First-principles data

Ti$_{4}$GeSi$_{7}$ [P$\bar{1}$, no. 2], T = 600 K; r²SCAN; cubic-to-harmonic force ratio in percent at classical thermal displacements 20; percent 4-phonon contribution to τ⁻¹ of heat-carrying phonons 10; coherences' conductivity κ$_{C}$ as a percentage of total lattice thermal conductivity 12